Zr3GaC2 in P63/mmc, dilute Mo solute | GGA-PBEsol | heat of solution of Mo on Zr's site -0.06 eV | heat of solution of Mo on Zr's site at saturation 0.05 eV | change of volume by one atom of Mo on Zr's site -8.8 Å³